[r2SCAN] Y2Au12Si7 (P-3): electronic DOS at the Fermi energy = 0.29 per eV per atom
[r2SCAN] Cu2NiSe2 (Ibam): electronic DOS at the Fermi energy = 0.69 per eV per atom
[r2SCAN] Cu7Ag (P-1, No. 2): electronic DOS at the Fermi energy = 0.28 per eV per atom
[r2SCAN] Y4In2CN (P-3m1): electronic DOS at the Fermi energy = 0.43 per eV per atom
[r2SCAN] V2IrPd (P4/mmm, No. 123): electronic DOS at the Fermi energy = 0.72 per eV per atom
[r2SCAN] CaPt4Sn (F-43m, No. 216): electronic DOS at the Fermi energy = 0.60 per eV per atom
[r2SCAN] Sr2PtGa2 (C2/m, No. 12): electronic DOS at the Fermi energy = 0.62 per eV per atom
[r2SCAN+rVV10] In2GaTe4 (I-42m, No. 121): electronic DOS at the Fermi energy = 0.34 per eV per atom